Calculations on the ligand transfer F* + GaCl3 → Cl* + GaFCl2, which hands Cl to a top Si atom (originally bonded to 3 O and 1 F) on low-cristobalite SiO2(101) with 4.9 F per nm² (1.63 nm² cell) with r²SCAN+rVV10 yield an equilibrium length of the newly formed Cl-Si bond in the optimized product structure of 2.01 angstrom.